First-principles data

Task: estimate the r2SCAN+rVV10 result for Tl2TiI4Cl2 (space group C2/m).
Answer: DOS effective mass m*$_{DOS}$ (holes) 2.2 m0, effective valence band density of states (300 K) 8.4e+19 cm⁻³ and splitting of the top two valence bands 0.21 eV

Q: What does r2SCAN+rVV10 give for InAuSe$_{2}$ (space group P$\bar{1}$)?
A: The DOS effective mass m*$_{DOS}$ (holes) is 1.6 m0, the effective valence band density of states (300 K) is 5.1e+19 cm⁻³ and the splitting of the top two valence bands is 0.16 eV.